Simulation summary

When a near-interface carbon interstitial in SiO₂/4H-SiC(11̄00) (0.9 Å into the 4H-SiC from interface 1, bonded to 3 C at charge +2, bonded to 3 C + 1 Si at charge -4) is calculated with HISS (remark: one site in one model; includes a wider rearrangement of the stack; the defect moves or rebonds away from this site; not converged with the cell's size; an unsure charge correction; the same calculation in HSE06 missed its lab check), the position of the 0/-2 charge transition level relative to the valence-band maximum of 4H-SiC is 2.59 eV, the position of the -2/-3 charge transition level relative to the valence-band maximum of 4H-SiC is 3.05 eV and the position of the -3/-4 charge transition level relative to the valence-band maximum of 4H-SiC is 3.59 eV.